Simulation summary

Ta₅Si₃ (110) grown on TeO₂ (110) by r2SCAN+rVV10 -> minimum interfacial distance 1.76 angstrom, dipole-induced potential shift at the interface -0.226 eV
Al (111)/BiGaO₃ (100), lattice match 3 by r2SCAN+rVV10 with HSE06 band edges (remark: this method failed a lab check: a barrier's change between two metals on one substrate) -> E_c − E_F at the interface 0.0801 eV, E_F − E_v at the interface 2.86 eV
Fm-3m Pt(100) on C2/m AlNbO4(001) by r2SCAN+rVV10 -> minimum interfacial distance 2.18 angstrom, dipole-induced potential shift at the interface 1.45 eV
RbTbSe₂ (0001) grown on ZnSnAs₂ (110) by r2SCAN+rVV10 -> work of separation (WoS) 0.301 J/m2, minimum interfacial distance 3.37 angstrom, dipole-induced potential shift at the interface -3.22 eV
CuTe (001) grown on ZnSe (110) by r2SCAN+rVV10 -> minimum interfacial distance 3.63 angstrom, dipole-induced potential shift at the interface -0.265 eV
Nb₃Ge (100) grown on polar orthorhombic ZrO₂ (100) by r2SCAN+rVV10 -> minimum interfacial distance 2.19 angstrom, dipole-induced potential shift at the interface -0.333 eV
single-layer SnO in contact with HfN (100) by r2SCAN+rVV10 -> unrelaxed work of separation W_sep 1.09 J/m2, interlayer distance 2.97 angstrom, contact work function 2.25 eV, change in E_vac after adding the 2D layer 1.30 eV
NaF (100)/AgGaS₂ (110) stack by r2SCAN+rVV10 with HSE06 band edges -> valence band lineup (NaF measured from AgGaS₂) -3.48 eV, conduction band lineup (NaF measured from AgGaS₂) 3.09 eV
Pm-3m TbHg(110) on P-4m2 CdZnTe2(100) [zincblende (110)] by r2SCAN+rVV10 -> minimum interfacial distance 2.76 angstrom, dipole-induced potential shift at the interface -0.485 eV
GaAsP (P fraction 0.1875)–AlGaAs (Al fraction 0.1875) heterointerface, pseudomorphic on GaAs(001) by HSE06+SOC -> conduction band lineup (Al₀.₁₈₇₅Ga₀.₈₁₂₅As measured from GaAs₀.₈₁₂₅P₀.₁₈₇₅) 0.0204 eV, valence band lineup (GaAs₀.₈₁₂₅P₀.₁₈₇₅ measured from Al₀.₁₈₇₅Ga₀.₈₁₂₅As) 0.0542 eV, calculated E_g(GaAs₀.₈₁₂₅P₀.₁₈₇₅) 1.46 eV, calculated E_g(Al₀.₁₈₇₅Ga₀.₈₁₂₅As) 1.53 eV
Hf₂S (0001) grown on KHoS₂ (10-14), lattice match 2 by r2SCAN+rVV10 -> minimum interfacial distance 2.58 angstrom, dipole-induced potential shift at the interface 2.03 eV
Bi (0001) grown on Nb₃Sn (111) by r2SCAN+rVV10 -> work of separation (WoS) 1.83 J/m2, minimum interfacial distance 3.05 angstrom, contact potential V_c 0.0857 eV
Cs₂ZrCl₆ (110) grown on BaSnO₃ (110) by r2SCAN+rVV10 -> work of separation (WoS) 0.817 J/m2, minimum interfacial distance 1.93 angstrom, dipole-induced potential shift at the interface -0.300 eV
hexagonal BN (0001)/KI (100) stack by r2SCAN+rVV10 with HSE06 band edges -> valence band lineup (BN measured from KI) -0.998 eV, conduction band lineup (BN measured from KI) -0.192 eV
TaNi₃ (010) grown on KGa₃ (112) by r2SCAN+rVV10 (remark: this method failed a lab check: work of separation) -> work of separation (WoS) 3.02 J/m2
orthorhombic Zr₃SiC [#63] by r2SCAN -> formation energy per atom -0.88 eV atom⁻¹
Ag (100)/Y₂O₃ (110) by r2SCAN+rVV10 with HSE06 band edges (remark: this method failed a lab check: a barrier's change between two metals on one substrate) -> E_c − E_F at the interface 2.42 eV, E_F − E_v at the interface 3.26 eV
trigonal NiVTe₂ [#164] by r2SCAN -> MCIA on the germanium (001) substrate for mismatch up to 2% 48 Å², ε_misfit on Ge(001) (best simple lattice match) 8.3 %
MgO (100)/hexagonal CdS (10-10) stack by r2SCAN+rVV10 with HSE06 band edges -> valence band lineup (MgO measured from CdS) -0.647 eV, conduction band lineup (MgO measured from CdS) 3.85 eV
Cu (110) grown on rhombohedral InSe (0001), lattice match 2 by r2SCAN+rVV10 (remark: this method failed a lab check: work of separation) -> work of separation (WoS) 0.894 J/m2
Ag (111) grown on Ca₂PI (0001) by r2SCAN+rVV10 -> minimum interfacial distance 3.05 angstrom, dipole-induced potential shift at the interface 0.756 eV
In2Se3-tet on GaTe by HSE06 with r2SCAN's spin-orbit shift -> calculated E_g(GaTe) 2.11 eV, calculated E_g(In₂Se₃-tet) 1.50 eV
Ni₂Si (001) grown on Ca₄Bi₂O (001) by r2SCAN+rVV10 (remark: this method failed a lab check: work of separation) -> work of separation (WoS) 1.60 J/m2
CdTe (110) grown on LaInO₃ (100) by r2SCAN+rVV10 -> work of separation (WoS) 0.554 J/m2, minimum interfacial distance 2.17 angstrom, dipole-induced potential shift at the interface 0.596 eV